{"compound": "LiZr3Pd2N", "space_group": "Fd-3m", "method": "r²SCAN", "magnetic moment [μB per atom]": 0.0}
{"compound": "GdZr6WO16", "space_group": "I422", "method": "HSEsol", "magnetic moment [μB per atom]": 0.0}